With a mean-field microkinetic model on RPBE//rev-vdW-DF2 (worse than guessing on published processes), we obtain for Al₃Ta thermal ALD with alternating Ta(CH₃O)₅ and Al(CH₃)₃ pulses, Ta(CH₃O)₅ first, on Al-terminated Al₃Ta(110) (doses: 10 Pa for 2 s then 100 Pa for 10 s, with 5 s purges) (remark: this model missed its lab check; the model has no sink for the precursor's carbon, so any that stays limits growth; saturation is unsure, as dense layers rebuild the surface; no growth of Al3Ta, with solid Al2O3 favoured; that may be false, as this functional puts deposition too far uphill; not yet steady) a net Al growth per cycle (100 °C) of -0.014 atoms/nm².
Calculations on thermal ALD of CuAl2 on Al-terminated θ-CuAl2(001) from Cu(dmap)2, then Al(CH3)3 (doses: 10 Pa for 2 s then 100 Pa for 10 s, with 5 s purges, dmap: 1-dimethylamino-2-propoxide) with a mean-field microkinetic model on rev-vdW-DF2 (worse than guessing on published processes) (remark: this model missed its lab check; the precursor already loosens a ligand as it lands; the model has no sink for the precursor's carbon, so any that stays limits growth; saturation is unsure, as dense layers rebuild the surface; self-limited growth, off the film's composition, with solid Al2O3 favoured) yield a net Al growth per cycle (300 °C) of 0.37 atoms/nm² and a net Cu growth per cycle (300 °C) of 0.85 atoms/nm².
With a mean-field microkinetic model on optB88-vdW//rev-vdW-DF2 (worse than guessing on published processes), we obtain for the Co(acac)3/purge/AlI₃/purge/H₂/purge sequence for thermal ALD of CoAl on Al/Co-terminated CoAl(110) (doses: 10 Pa for 2 s then 100 Pa for 10 s then 100 Pa for 10 s, with 5 s purges, acac: acetylacetonate) (remark: this model missed its lab check; the model has no sink for the precursor's carbon, so any that stays limits growth; self-limited growth, with solid Al2O3 favoured) a net Al growth per cycle (400 °C) of 0.36 atoms/nm² and a net Co growth per cycle (400 °C) of 0.36 atoms/nm².
Calculations on thermal ALD of RhAl on Al/Rh-terminated RhAl(110) from RhH(PF3)4, then AlI3, then H2 (doses: 10 Pa for 2 s then 100 Pa for 10 s then 100 Pa for 10 s, with 5 s purges) with a mean-field microkinetic model on optB88-vdW//rev-vdW-DF2 (worse than guessing on published processes) (remark: this model missed its lab check; growth from the precursor alone may be false; no growth of RhAl, with solid RhP2 favoured; that may be false, as this functional puts deposition too far uphill) yield a net Al growth per cycle (200 °C) of 0.00 atoms/nm² and a net Rh growth per cycle (200 °C) of 0.00 atoms/nm².